First-principles data

Pd10NiBi5Te7 (P3m1, No. 156)
functional: r2SCAN meta-GGA
bulk modulus: 80 GPa

V7SiO20 (P-1, No. 2)
functional: r²SCAN+U
largest atomic moment: 0.37 μB
magnetisation: 0.00 T
lead of parallel spins over the best other order: -10 meV per magnetic atom

CrB-type scandium monosilicide, (010) surface
functional: r2SCAN meta-GGA
adsorption energy of whole H2 in r2SCAN: -0.19 eV

Ca15ZnO16 (F-43m)
functional: r²SCAN0
net moment: 0.0 μB/atom

Hf2Ga7NaN10 (P3m1, No. 156)
functional: r2SCAN meta-GGA
volume: 12 Å³/atom

ordered BSe0.4S0.6 (R-3m, No. 166)
functional: HSE06 hybrid DFT
computed least direct gap: 3.60 eV

AlLaSrGeO6 (P4mm, No. 99), (100) surface
functional: GGA-PBEsol
surface energy: 1.5 J/m2

AlCuBa (P213, No. 198), (110) surface
functional: r2SCAN meta-GGA
surface energy: 0.7 J/m2

Li4MgZn2S5 (P-4m2)
functional: r2SCAN meta-GGA
shear modulus: 33 GPa
Young's modulus: 82 GPa

Bi2Ba7KSbTe3 (P21/m, No. 11)
functional: r²SCAN+rVV10
bulk modulus: 24 GPa

ErY16Ni15O55F (R3m)
functional: r²SCAN+U
density: 5.82 g/cm³
energy above competing phases: 96 meV/atom

IrSn10Mg6SbO30 (Cm, No. 8), (010) surface
functional: r2SCAN meta-GGA
surface energy: 1.0 J/m2

In3AsTe3 (Cm, No. 8)
functional: r²SCANh
computed band gap: 0.5 eV

WTa4Ge3 (I4/mcm, No. 140)
functional: r2SCAN meta-GGA
volume: 16 Å³/atom

KNiAlH6 (Imma)
functional: r2SCAN meta-GGA
largest atomic moment: 0.94 μB
magnetisation: 0.00 T
lead of parallel spins over the best other order: -158 meV per magnetic atom

Co3FeTi2Ge2 (Pn-3m, No. 224), (211) surface
functional: r2SCAN meta-GGA
surface energy: 2.4 J/m2